MnI2 (P-3m1), at 300 K by r²SCAN+U+rVV10 -> κ$_L$,a 2.6 W m-1 K-1, b-axis lattice thermal conductivity 2.6 W m-1 K-1, lattice thermal conductivity κ$_l$ in the c direction 0.58 W m-1 K-1